Compound & Symmetry & System & Theory & Remark & ¹¹B Fermi contact term A$_{iso}$ [MHz] & Dipolar hyperfine coupling T of ¹¹B (A∥ = a$_{iso}$ + 2T) [MHz] & ¹¹B quadrupolar coupling constant C$_Q$ [MHz] & net unpaired spin inside the atomic Voronoi polyhedron [electrons] \\
\hline
BN & F-43m & Mg on B's site, charge +1, spin 1, about C3v symmetry, nucleus: B with 4 N at 1.55 to 1.57 Å, 2.76 Å from the atom with the most spin, mean of 6 alike & DD-PBE0 on HSE06 geometries & probably depends on the cell's size & -2.02 & 0.22 & -0.11 & -0.003 \\